Computed values

| Formula | Symmetry | System | Method | Remark | Result |
|---|---|---|---|---|---|
| Mo(PF₃)₆ adsorbate on the silicon-terminated (110) face of Mo₃Si already covered by 8.9 additional silicon atoms per square nanometer | - | A = 2.03 nm² | rev-vdW-DF2 | - | net Bader charge on the adsorbate -0.11 e; work function change on adsorption -0.03 eV; highest harmonic wavenumber of the adsorbate 911 cm-1 |
| Zr₃Cu₄Si₂ | No. 189 | DFT-r2SCAN optimised crystal structure | hybrid DFT (HSE06) | - | mean Fermi velocity 3.41 ×10⁵ m/s |
| gas-phase reaction e + Zn(OAc)₂ → Zn(OAc) + OAc⁺ + 2e with rearrangement of the cation | - | - | r²SCAN-D4//ωB97X-D3(BJ) | not checked against measurements | thermochemical threshold energy at 0 K 12.11 eV |
| ring-C6 adsorbed on Si-terminated MnP-type RhSi(011) (axes b < a < c) | - | ring-C6: a ring of bare carbon atoms | RPBE//rev-vdW-DF2 | the same calculation in rev-vdW-DF2 missed its lab check | formation energy (against CH4(g) and H2(g)) 14.60 eV |
| gas-phase dissociation Se(SiMe3)⁺ → Se + SiMe3⁺ | - | - | ωB97M-V//ωB97X-D3(BJ) | not checked against measurements | dissociation energy at 0 K 1.14 eV |
| an extra N atom in amorphous Ta2N | - | in one cell, at the highest saddle of the easiest endless path, with nearby atoms Ta 2.00, Ta 2.03, Ta 2.18, Ta 2.22, Ta 2.54 Å away, without zero-point energy | DFT (r2SCAN) | not checked against measurements; exchange with the host's own atoms wasn't searched, and may be easier; for H in metallic glasses such barriers are mostly above the measured ones; a learned potential made the glass | activation energy of permeation (per atom, from N2 gas) -0.52 eV; activation energy of diffusion 2.15 eV |
| amorphous indium gallium zinc oxide with an atomic ratio of In:Ga:Zn = 4:2:3 | - | Zn atom (neighbours O at 1.87, 1.89 and 2.09 Å; nearest metal Ga at 2.97 Å; 2.06 Å from the defect) at an O vacancy (charge +1; the missing O was bonded to 1 In, 1 Ga and 2 Zn; nearest metals Ga at 1.7 Å, Zn at 2.1 Å, Zn at 2.2 Å, In at 2.4 Å and Zn at 3.5 Å) | HSE06 on r²SCAN geometries | not checked against measurements; a learned potential made the glass; the isotropic part lacks core polarization; this form is never the stable one in HSE06 | isotropic ⁶⁷Zn hyperfine coupling 21.7 MHz; principal ⁶⁷Zn hyperfine value (smallest in size) 14.8 MHz; principal ⁶⁷Zn hyperfine value (middle in size) 20.2 MHz; principal ⁶⁷Zn hyperfine value (largest in size) 30.2 MHz |
| gaseous AlOBr | - | name: bromooxoaluminium | ωB97M-V without VV10//ωB97X-D3(BJ) | not checked against measurements | mean static electronic polarizability 7.65 Å³ |
| InAs (space group F-43m) doped with 5.6×10²⁰ cm⁻³ Mg occupying 3.12% of the In sublattice | - | ordered doping with neutral centers, lattice parameters constrained to undoped r2SCAN+rVV10 values, excluding spin-orbit coupling | TASK on r²SCAN geometries | not checked against measurements | Fermi level below the valence band edge 0.180 eV; Fermi level below the conduction band edge 0.921 eV |
| self-diffusion along the boundary of an hcp Ru (101̄1)[12̄10] symmetric tilt bicrystal | - | - | DFT-PBEsol | the same calculation in r2SCAN missed its lab check; may depend on the cell's width | migration barrier of the Ru self-interstitial (along [10-1-2]) 1.14 eV |
| platinum(II,IV) oxide | No. 223 | - | r²SCAN+rVV10//rev-vdW-DF2 | not checked against measurements; open d shells are described poorly without a U | harmonic enthalpy of formation at 298 K (from solid Pt and O2 gas at 1 bar) -0.568 eV/atom |
| the reaction TiCpCl3* → TiCpCl2* + Cl* on Si-terminated TiSi(210) (axes b < c < a) | - | - | rev-vdW-DF2 | - | Ti-Cl distance in the transition state (breaking bond) 3.17 Å; magnitude of the transition state's imaginary frequency (rigid slab) 66 cm-1; net Bader charge on the adsorbate in the transition state -0.69 e; zero-point correction to the forward barrier -0.01 eV |
| gaseous WO2Cl2 | - | 10 Pa in 100 Pa of N2 | unimolecular rate theory on ωB97M-V//PBE0-D3(BJ) | this method missed its lab check on main-group rates | log10 of an upper bound on the total one-step unimolecular decomposition rate in s⁻¹ (100 °C) -44.2; log10 of an upper bound on the total one-step unimolecular decomposition rate in s⁻¹ (200 °C) -31.6; log10 of an upper bound on the total one-step unimolecular decomposition rate in s⁻¹ (300 °C) -23.5; log10 of an upper bound on the total one-step unimolecular decomposition rate in s⁻¹ (400 °C) -17.9 |
| niobium | No. 229 | point defect Hᵢ, most favorable position, H 4-fold coordinated by Nb | DFT (r2SCAN) | - | vibrational energy ħω of H in the fixed host (lowest of three modes) 126 meV; vibrational energy ħω of H in the fixed host (middle of three modes) 171 meV; vibrational energy ħω of H in the fixed host (highest of three modes) 171 meV |
| gaseous WMe4⁺ | - | doublet, cation of: tetramethyltungsten | ωB97X-D3(BJ) | - | zero-point energy 3.779 eV |
| PZT 50/50 | No. 160 | point defect P_Pb, substitutional site 3a, coordination number 9 with O ligands, mean bond length at the site 2.77 Å | DFT (r2SCAN) | a lower state may be missing | unpaired electrons (charge +3) 0.0 |
| β-Si₃N₄(0001) terminated with 6.0 NH₂ and 6.0 NH groups per nm² | - | reaction N-Hf(NMe2)3* + NH3 → N-Hf(NH2)(NMe2)2* + HNMe2 (co-reactant's ligand exchange; following N-H* + Hf(NMe2)4 → N-Hf(NMe2)3* + HNMe2; the grafted Hf is bonded to one NH and one NH2 of the surface), surface supercell of 1.50 nm² | transition-state theory on ωB97M-V//r²SCAN+rVV10 | r2SCAN+rVV10 missed its lab check on barriers | log10 of the rate constant of crossing the barrier in s⁻¹ (from the adsorbed state, 300 °C) 5.0; log10 of the rate constant of crossing the barrier in s⁻¹ (from the adsorbed state, 400 °C) 6.2 |
| Sb_Mo in free-standing monolayer 2H-MoS₂ | - | - | hybrid DFT (HSE06) | a lower bound, as the guest's own compounds aren't counted; not checked against measurements | formation energy when neutral (Mo-rich, with Sb from solid Sb) 6.12 eV; formation energy when neutral (S-rich, with Sb from solid Sb) 3.20 eV |
| amorphous MoO₃ slab with a surface OH density of 4.1 per nm², modeling the native oxide on molybdenum | - | reaction MoOCl4 → MoOCl3* + Cl*, in-plane cell area 1.46 nm², pressure of the gas 10 Pa | transition-state theory on optB88-vdW//r²SCAN+rVV10 | r2SCAN+rVV10 missed its lab check on sticking probabilities; from a constrained structure, not a true saddle; one patch of a glass that a learned potential made; the product can fall back, so it assumes a further step that takes 1 s; with estimated vibrations | log10 of the net rate per site in s⁻¹, ignoring competing reactions (150 °C) -2.1; log10 of the net rate per site in s⁻¹, ignoring competing reactions (250 °C) -4.4; log10 of the net rate per site in s⁻¹, ignoring competing reactions (350 °C) -5.9; log10 of the net rate per site in s⁻¹, ignoring competing reactions (450 °C) -6.9 |
| m-hafnium oxide | - | vanadium atom occupying a Hf lattice site, total magnetic moment 0 μB for q = +1 and 1 μB for q = 0 | hybrid DFT (HSE06) | the host also self-traps holes; such values missed their lab check | emission width at 0 K (hole capture at charge 0) 0.45 eV |
| pristine (010) facet of Pnma NiSi (smallest lattice constant b) | - | surface Ni atom (bonded to H and 4 Si, and to Si of the adsorbate; 0.1 Å below the adsorbate-free surface's top heavy atom) beside reacted SiH2 (split into SiH (on Ni and Si) and H (on Ni)), areal coverage of 0.89 per square nanometer | r²SCAN ΔSCF on r²SCAN+rVV10 geometries | its lab check passed, but had no case like this; the thin slab distorts; the surface is metastable, as it has a lower form; its calibration, in a metal, may not carry over; other products may be lower | core-level Ni 2p3/2 binding energy (from the Fermi level, calibrated to one measured line) 853.01 eV |
| freestanding monolayer 2H-MoSe₂ with O₂ at the Se site | - | - | rev-vdW-DF2 | such values missed their lab check | transition level above valence band (0/-1) 1.71 eV; transition level below conduction band (0/-1) -0.22 eV; transition level relative to the vacuum level (0/-1) -3.82 eV |
| gas-phase reaction Cu(iPr-amd) → Cu(CH3) + CH3CH(CH3)NC(CH3)NCHCH3 | - | iPr-amd: N,N'-diisopropylacetamidinate | ωB97M(2)//PBE0-D3(BJ) | the same calculation in ωB97M-V missed its lab check on main-group barriers; the saddle lies below the separated products | activation enthalpy at 298 K (one step) 84.5 kJ/mol |
| InGaZnO₄ (amorphous, low density, 4.75 g/cm³) | - | In atom (with a share of the trapped electrons; neighbours O at 2.28 and 2.30 Å; nearest metal Zn at 3.41 Å; 3.56 Å from the defect) at interstitial H (charge -1; as a hydroxyl; nearest metals Ga at 2.3 Å, In at 2.6 Å, Zn at 3.0 Å, Ga at 3.1 Å and In at 3.1 Å) | DFT (r2SCAN) | not checked against measurements; a learned potential made the glass; metals trap two of the electrons, and in HSE06 such forms are almost never as stable as charge +1; without the cell's charged background, about 0.2 eV higher per unit of positive charge; with the core hole its sign may differ | initial-state In 1s binding-energy shift (relative to its element's mean in the defect-free film) 0.08 eV; initial-state In 1s binding-energy shift (relative to the same atom without the defect) -0.42 eV |
| gaseous W(CO)4 | - | name: tetracarbonyltungsten | ωB97M-V//ωB97X-D3(BJ) | - | change in the cation's energy on relaxing from the neutral's geometry -0.23 eV; change in the anion's energy on relaxing from the neutral's geometry -0.12 eV |
| bixbyite yttrium oxide | - | v_O–v_O center, charge -1, spin 1/2, about C2 symmetry, nucleus: Y with 6 O at 2.24 to 2.38 Å, 3.95 Å from the atom with the most spin, mean of 2 alike | r²SCAN on HSE06 geometries | - | net spin on the atom (in its Voronoi cell) 0.052 electrons |
| bare (0001) face of cobalt | - | reaction Ru(EtCp)2 → C14H17Ru* + H* (by C-H scission; Ru(EtCp)2 = bis(ethylcyclopentadienyl)ruthenium) at a full inhibitor layer of acetylacetone (enol) (bound by Hacac → C5H7O2* + ½ H2; 2.7 per nm²), less one molecule per cell,, supercell area of 1.47 nm² | r²SCAN+rVV10 | not checked against measurements; the inhibitors move aside, over an unknown barrier | reaction energy (from the separated reactants to the adsorbed products) -0.76 eV |
| amorphous Ga-Zn-O with Ga:Zn = 1:5 | - | Zn atom (neighbours O at 1.88, 1.92, 1.99 and 2.20 Å; nearest metal Zn at 2.62 Å; 4.67 Å from the defect) at an O vacancy (charge +1; the missing O was bonded to 5 Zn; nearest metals Zn at 2.2 Å, Zn at 2.2 Å, Zn at 2.3 Å, Zn at 2.4 Å and Zn at 2.7 Å) | DFT (r2SCAN) | a learned potential made the glass; it may ionize in a larger cell; this form is never the stable one in HSE06 | net s spin on the atom (in its PAW sphere) 0.003 electrons; net p spin on the atom (in its PAW sphere) 0.003 electrons; net d spin on the atom (in its PAW sphere) 0.003 electrons |
| tetragonal (P42/nmc) ZrO2 with Gd on 12.5% of the cation sites and compensating vacancies on 3.12% of the O sites | - | stress-free, one quasi-random Zr28Gd4O62 cell | r²SCAN+rVV10 | not checked against measurements | shortest edge of the pseudocubic cell 5.139 Å; middle edge of the pseudocubic cell 5.140 Å; longest edge of the pseudocubic cell 5.168 Å |
| gas-phase reaction Hf(nBu)(NMe2)3 → Hf(NMe2)3 + nBu | - | - | ωB97M-V//PBE0-D3(BJ) | not checked against measurements | bond dissociation enthalpy at 298 K 323.4 kJ/mol; Gibbs energy of reaction at 298 K and 1 bar 264 kJ/mol; Gibbs energy of reaction at 500 K and 1 bar 222 kJ/mol; Gibbs energy of reaction at 700 K and 1 bar 180 kJ/mol |
| wurtzite Al₀.₇₅Sc₀.₂₅N co-doped with Mg on 4.17% of cation sites and O on 4.17% of anion sites | - | 0 GPa, Al₃₄Sc₁₂Mg₂N₄₆O₂ quasirandom supercell, single configuration, one polar domain | r²SCAN+rVV10 | not checked against measurements | elastic constant C11 321 GPa; elastic constant C12 147 GPa; elastic constant C13 129 GPa; elastic constant C33 236 GPa; elastic constant C44 103 GPa |
| iridium | No. 225 | unsupported Ø 0.45 nm nanowire with [110] axial orientation, made, periodic cell containing 3 atoms | RPBE on rescaled r²SCAN geometries | the relaxation wasn't fully converged; functionals differ widely on its moments | largest atomic magnetic moment 0.42 μB; lowest atomic magnetic moment (negative if opposed to the largest) 0.22 μB; net sum of the atomic magnetic moments (per 3-atom cell) 0.86 μB |